Calculated properties

Task: estimate the DFT-PBEsol result for CaZrPd<sub>2</sub> (space group P4/mmm).
Answer: in-plane ρ<sub>0</sub> × λ (⊥ c) 11.51 10⁻¹⁶ Ω m², ρλ product along [001] 14.94 10⁻¹⁶ Ω m², isotropic Poisson ratio (VRH) 0.330, longitudinal wave velocity of the polycrystalline aggregate 4.255 km/s, polycrystalline shear wave velocity 2.144 km/s and θ<sub>D</sub>^el 263.5 K

Q: What does DFT (LDA) give for K<sub>2</sub>TlAsCl<sub>6</sub> (space group R3) (biaxially strained by +0.8% in the (11-20) plane) (remark: doubtful: the cells may differ in a second way, such as a distortion that only some of them made, so their differences needn't come from the stated change)?
A: The calculated direct band gap is 2.325 eV.

Q: What does DFT-r2SCAN give for AgAuSn<sub>8</sub> (space group C222) (biaxially strained by -1% in the (100) plane) (remark: without LO-TO splitting)?
A: The highest Γ-point phonon frequency is 139 cm⁻¹.

Task: estimate the PET-OMAD-S (machine-learned potential) result for Cd4S3Te (space group Cm) (-1.5% uniaxial strain along [100]).
Answer: volume 26.8 Å^3/atom

Q: What does rVV10 give for SnGeO<sub>2</sub> (space group P4mm) (ε<sub>biax</sub> = -4.5% in the (001) plane, all other strains zero)?
A: The calculated direct band gap is 1.852 eV.

Task: estimate the DFT-HSE06 result for Cs<sub>2</sub>TeCl<sub>2</sub>Br<sub>4</sub> (space group I4/mmm).
Answer: average electron effective mass 0.54 m_e

Q: What does DFT-PBEsol give for CrSe (space group P6<sub>3</sub>/mmc)?
A: The a-axis lattice constant is 3.668 angstrom, the lattice constant c is 5.809 angstrom, the calculated density is 6.425 g cm⁻³, the avg. NN distance r<sub>NN</sub> is 2.568 angstrom and the Cr–neighbour distance averaged over the 6 closest atoms is 2.568 angstrom.
Measurements on it find a = 3.699, c = 6.072 Å (B8_1) and a density of 6.1 g/cm³.

Task: estimate the DFT-r2SCAN result for Ta5MoCN5 (space group P3m1).
Answer: electrical resistivity at 300 K 53.9 μΩ-cm

Task: estimate the SevenNet-l3i5 (machine-learned potential) result for IrN2 (space group P21/c) (+2.4% uniaxial strain along [010]).
Answer: volume 9.5 Å^3/atom

Q: What does r2SCAN+D3(BJ) give for SnWMoS<sub>6</sub> (space group Cm) (remark: doubtful)?
A: The harmonic average of the effective mass of holes over crystal directions is 1.292 m_e.

Q: What does DFT-HSE06 give for CsZnInBr<sub>5</sub>Cl (space group P1)?
A: The highest Γ-point phonon frequency of the simulation cell is 237.0 cm⁻¹ and the CsZnInCl<sub>6</sub>–CsZnInBr<sub>6</sub> mixing energy (P312 endmembers as reference) is 0.251 meV/atom.

Q: What does HSEsol give for Al<sub>2</sub>Ga<sub>3</sub>P<sub>3</sub>Se<sub>3</sub> (space group Pm)?
A: The longitudinal wave velocity of the polycrystalline aggregate is 5.172 km/s, the polycrystalline shear wave velocity is 2.958 km/s and the θ<sub>D</sub>^el is 349.7 K.

Task: estimate the SevenNet-0 (machine-learned potential) result for CsK<sub>3</sub>H<sub>4</sub>S<sub>4</sub> (space group R3m).
Answer: stiffness matrix element C44 6.11 GPa, highest Γ-point phonon frequency of the simulation cell 2632 cm⁻¹, KHS–CsHS mixing energy (R3m endmembers as reference) 18.77 meV/atom, isotropic Poisson ratio (VRH) 0.333, longitudinal wave velocity of the polycrystalline aggregate 2.664 km/s and polycrystalline shear wave velocity 1.334 km/s

Task: estimate the PET-OMAD-S (machine-learned potential) result for ZrPd<sub>2</sub>Mg (space group P6<sub>3</sub>/mmc).
Answer: volume 17.5 Å^3/atom

Task: estimate the PBEsol+D3 result for HgCd<sub>4</sub>S<sub>2</sub>Se<sub>3</sub> (space group R3m).
Answer: E<sub>f</sub> -0.52 eV per atom

Task: estimate the OFR2 result for TiPtAg (space group I4mm).
Answer: calculated bandgap 0.00 eV